Computed values

At the r2SCAN level, La4Rh2Au5 (P2/m) shows an absorption of a small sphere in water (400 to 700 nm) of 17 μm²/μm³ and an absorption of a small sphere in water (700 to 1350 nm) of 6.4 μm²/μm³.
According to r2SCAN, orthorhombic Pt₃Pd₃Ge₂ (Pmmm, orthorhombic) has an absorption of a small sphere in water (400 to 700 nm) of 7.9 μm²/μm³ and an absorption of a small sphere in water (700 to 1350 nm) of 2.1 μm²/μm³.
According to r2SCAN, tetragonal AlPd₄Mn₃ (I4/mmm, tetragonal) has an absorption of a small sphere in water (400 to 700 nm) of 14 μm²/μm³ and an absorption of a small sphere in water (700 to 1350 nm) of 4.7 μm²/μm³.
At the r2SCAN level, cubic Ga₂LaCa (Fm3̄m, cubic) shows an absorption of a small sphere in water (400 to 700 nm) of 14 μm²/μm³ and an absorption of a small sphere in water (700 to 1350 nm) of 6.1 μm²/μm³.
At the r2SCAN level, orthorhombic RhTaP (Pnma, orthorhombic) shows an absorption of a small sphere in water (400 to 700 nm) of 11 μm²/μm³ and an absorption of a small sphere in water (700 to 1350 nm) of 4.4 μm²/μm³.
At the r2SCAN level, Ba3Ir4Ge16 (I4/mmm) shows an absorption of a small sphere in water (400 to 700 nm) of 14 μm²/μm³ and an absorption of a small sphere in water (700 to 1350 nm) of 6.2 μm²/μm³.
At the r2SCAN level, Ca2RuPtSn4 (Amm2) shows an absorption of a small sphere in water (400 to 700 nm) of 15 μm²/μm³ and an absorption of a small sphere in water (700 to 1350 nm) of 7.1 μm²/μm³.
At the r2SCAN level, orthorhombic PdMg₄Ca (Pmma, orthorhombic) shows an absorption of a small sphere in water (400 to 700 nm) of 24 μm²/μm³ and an absorption of a small sphere in water (700 to 1350 nm) of 3.7 μm²/μm³.
According to r2SCAN, orthorhombic ordered Ta₁.₅Nb₁.₅Rh (Pmm2, orthorhombic) has an absorption of a small sphere in water (400 to 700 nm) of 9.3 μm²/μm³ and an absorption of a small sphere in water (700 to 1350 nm) of 2.8 μm²/μm³.
According to r2SCAN, Rh₂Bi₂O₇ pyrochlore has an absorption of a small sphere in water (400 to 700 nm) of 6.1 μm²/μm³ and an absorption of a small sphere in water (700 to 1350 nm) of 13 μm²/μm³.
At the r²SCAN+rVV10 level, tetragonal BiGaIn₂ (P4/mmm, tetragonal) shows an absorption of a small sphere in water (400 to 700 nm) of 6.4 μm²/μm³ and an absorption of a small sphere in water (700 to 1350 nm) of 1.4 μm²/μm³.
At the r2SCAN level, tetragonal In₂Mg₂La (I4/mmm, tetragonal) shows an absorption of a small sphere in water (400 to 700 nm) of 18 μm²/μm³ and an absorption of a small sphere in water (700 to 1350 nm) of 5.3 μm²/μm³.
According to r2SCAN, orthorhombic GaInRh (Pnma, orthorhombic) has an absorption of a small sphere in water (400 to 700 nm) of 14 μm²/μm³ and an absorption of a small sphere in water (700 to 1350 nm) of 6.3 μm²/μm³.
According to r2SCAN, tetragonal Ga₄CuRh₃La₂ (P4̄m2, tetragonal) has an absorption of a small sphere in water (400 to 700 nm) of 20 μm²/μm³ and an absorption of a small sphere in water (700 to 1350 nm) of 5.8 μm²/μm³.
At the r²SCAN+rVV10 level, La3BiPN (P21/m) shows an absorption of a small sphere in water (400 to 700 nm) of 11 μm²/μm³ and an absorption of a small sphere in water (700 to 1350 nm) of 2.8 μm²/μm³.
At the r²SCAN+rVV10 level, cubic Pu₂AgS₄ (Fd3̄m, cubic) shows an absorption of a small sphere in water (400 to 700 nm) of 7.4 μm²/μm³ and an absorption of a small sphere in water (700 to 1350 nm) of 3.6 μm²/μm³.
According to r2SCAN, orthorhombic Al₃AuNb₁₂ (Pmmm, orthorhombic) has an absorption of a small sphere in water (400 to 700 nm) of 12 μm²/μm³ and an absorption of a small sphere in water (700 to 1350 nm) of 3.8 μm²/μm³.
At the r2SCAN level, Sc3Au2In (P4/mmm) shows an absorption of a small sphere in water (400 to 700 nm) of 20 μm²/μm³ and an absorption of a small sphere in water (700 to 1350 nm) of 7.9 μm²/μm³.
According to r2SCAN, rhombohedral Cu₈NiCa₃ (R3̄m, rhombohedral) has an absorption of a small sphere in water (400 to 700 nm) of 26 μm²/μm³ and an absorption of a small sphere in water (700 to 1350 nm) of 4.2 μm²/μm³.
At the r2SCAN level, tetragonal dicobalt germanide (P4/nmm, tetragonal) shows an absorption of a small sphere in water (400 to 700 nm) of 18 μm²/μm³ and an absorption of a small sphere in water (700 to 1350 nm) of 4.7 μm²/μm³.
According to r2SCAN, orthorhombic In₂Au₂CuMgY₃ (Amm2, orthorhombic) has an absorption of a small sphere in water (400 to 700 nm) of 19 μm²/μm³ and an absorption of a small sphere in water (700 to 1350 nm) of 4.7 μm²/μm³.
According to r2SCAN, tetragonal Mn₂La₃N₆ (I4/mmm, tetragonal) has an absorption of a small sphere in water (400 to 700 nm) of 13 μm²/μm³ and an absorption of a small sphere in water (700 to 1350 nm) of 7.9 μm²/μm³.
According to r2SCAN, orthorhombic In₃Ca₂Ge₂ (Cmmm, orthorhombic) has an absorption of a small sphere in water (400 to 700 nm) of 19 μm²/μm³ and an absorption of a small sphere in water (700 to 1350 nm) of 4.2 μm²/μm³.
At the r2SCAN level, Ti2V2W3 (R-3m) shows an absorption of a small sphere in water (400 to 700 nm) of 12 μm²/μm³ and an absorption of a small sphere in water (700 to 1350 nm) of 4.8 μm²/μm³.